Crystal  Symmetry  Method  Result
Ba2 F2 O9 Ti4  C2/m  r2SCAN meta-GGA  Ba RMS displacement per axis at 298 K 0.083 Å; Ti RMS displacement per axis at 298 K 0.069 Å; O RMS displacement per axis at 298 K 0.080 Å; F RMS displacement per axis at 298 K 0.092 Å
A15 Nb3Ir  -  r2SCAN meta-GGA  Nb RMS displacement per axis at 298 K 0.059 Å; Ir RMS displacement per axis at 298 K 0.060 Å
Mn1 O3 Rb3  P2_1/c  r2SCAN+U  Rb RMS displacement per axis at 298 K 0.132 Å; Mn RMS displacement per axis at 298 K 0.098 Å; O RMS displacement per axis at 298 K 0.123 Å
La1 Ni1 O3  R-3c  r2SCAN+U  La RMS displacement per axis at 298 K 0.071 Å; Ni RMS displacement per axis at 298 K 0.055 Å; O RMS displacement per axis at 298 K 0.090 Å
rock-salt scandium monoselenide  Fm-3m  r2SCAN meta-GGA  Sc RMS displacement per axis at 298 K 0.115 Å; Se RMS displacement per axis at 298 K 0.085 Å
Ca5 Se6 Sn1  C2/m  r2SCAN+rVV10  Ca RMS displacement per axis at 298 K 0.100 Å; Sn RMS displacement per axis at 298 K 0.110 Å; Se RMS displacement per axis at 298 K 0.096 Å
Mg1 Se2 Zn1  Pmc2_1  r2SCAN+rVV10  Mg RMS displacement per axis at 298 K 0.124 Å; Zn RMS displacement per axis at 298 K 0.124 Å; Se RMS displacement per axis at 298 K 0.111 Å
Al2 Sr1 Te4  P4/nbm  r2SCAN+rVV10  Sr RMS displacement per axis at 298 K 0.133 Å; Al RMS displacement per axis at 298 K 0.112 Å; Te RMS displacement per axis at 298 K 0.113 Å
Ag1 Ba1 S1 Se2 Y1  Cmcm  r2SCAN+rVV10  Ag RMS displacement per axis at 298 K 0.116 Å; Ba RMS displacement per axis at 298 K 0.103 Å; Y RMS displacement per axis at 298 K 0.088 Å; Se RMS displacement per axis at 298 K 0.094 Å; S RMS displacement per axis at 298 K 0.093 Å
Cr4 Ga1 Mn1 S8  F-43m  r2SCAN meta-GGA  Mn RMS displacement per axis at 298 K 0.089 Å; Ga RMS displacement per axis at 298 K 0.084 Å; Cr RMS displacement per axis at 298 K 0.078 Å; S RMS displacement per axis at 298 K 0.082 Å
CuInO(PO4)  Pnma  r2SCAN meta-GGA  Cu RMS displacement per axis at 298 K 0.080 Å; In RMS displacement per axis at 298 K 0.069 Å; P RMS displacement per axis at 298 K 0.068 Å; O RMS displacement per axis at 298 K 0.097 Å
AlB2-type MgB2  P6/mmm  r2SCAN meta-GGA  Mg RMS displacement per axis at 298 K 0.070 Å; B RMS displacement per axis at 298 K 0.064 Å
orthorhombic BaSi2  Pnma  r2SCAN meta-GGA  Ba RMS displacement per axis at 298 K 0.113 Å; Si RMS displacement per axis at 298 K 0.118 Å
Gd2 Ge1 O5  Pnma  r2SCAN meta-GGA  Gd RMS displacement per axis at 298 K 0.066 Å; Ge RMS displacement per axis at 298 K 0.062 Å; O RMS displacement per axis at 298 K 0.079 Å
Ca1 Mg1 Se2  R-3m  r2SCAN meta-GGA  Ca RMS displacement per axis at 298 K 0.095 Å; Mg RMS displacement per axis at 298 K 0.111 Å; Se RMS displacement per axis at 298 K 0.089 Å
Bi2 Br1 Er1 O4  P4/mmm  r2SCAN meta-GGA  Er RMS displacement per axis at 298 K 0.076 Å; Bi RMS displacement per axis at 298 K 0.074 Å; O RMS displacement per axis at 298 K 0.084 Å; Br RMS displacement per axis at 298 K 0.120 Å
Eu1 Fe2 P2  I4/mmm  r2SCAN meta-GGA  Eu RMS displacement per axis at 298 K 0.089 Å; Fe RMS displacement per axis at 298 K 0.078 Å; P RMS displacement per axis at 298 K 0.083 Å
Al1 Mn1 S4 Sc1  Imma  r2SCAN meta-GGA  Mn RMS displacement per axis at 298 K 0.112 Å; Sc RMS displacement per axis at 298 K 0.091 Å; Al RMS displacement per axis at 298 K 0.085 Å; S RMS displacement per axis at 298 K 0.089 Å
O8 Pb1 Zr3  I-42m  r2SCAN meta-GGA  Pb RMS displacement per axis at 298 K 0.077 Å; Zr RMS displacement per axis at 298 K 0.069 Å; O RMS displacement per axis at 298 K 0.092 Å
half-Heusler LiAlGe  -  r2SCAN meta-GGA  Li RMS displacement per axis at 298 K 0.120 Å; Al RMS displacement per axis at 298 K 0.084 Å; Ge RMS displacement per axis at 298 K 0.079 Å
RbFeS2  C2/c  r2SCAN+rVV10  Rb RMS displacement per axis at 298 K 0.151 Å; Fe RMS displacement per axis at 298 K 0.118 Å; S RMS displacement per axis at 298 K 0.135 Å
Ag1 F6 Tl1 Zn1  P-31c  r2SCAN meta-GGA  Tl RMS displacement per axis at 298 K 0.139 Å; Ag RMS displacement per axis at 298 K 0.141 Å; Zn RMS displacement per axis at 298 K 0.133 Å; F RMS displacement per axis at 298 K 0.164 Å
Gd3ONSe2  C2/m  r2SCAN meta-GGA  Gd RMS displacement per axis at 298 K 0.074 Å; O RMS displacement per axis at 298 K 0.081 Å; N RMS displacement per axis at 298 K 0.081 Å; Se RMS displacement per axis at 298 K 0.092 Å
BiTa7O19  P-6c2  r2SCAN meta-GGA  Bi RMS displacement per axis at 298 K 0.106 Å; Ta RMS displacement per axis at 298 K 0.068 Å; O RMS displacement per axis at 298 K 0.087 Å